wurtzite magnesium telluride, -3% axial strain along [11$\bar{2}$0] at fixed cross-section
functional: HSE06
remark: without LO-TO splitting
top zone-centre optical mode: 276 1/cm

TiRhAl$_{2}$ (I4/mmm), under an applied pressure of 4.5 GPa
functional: MACE-MPA-0 (machine-learned potential)
remark: doubtful; without LO-TO splitting
top zone-centre optical mode: 339 1/cm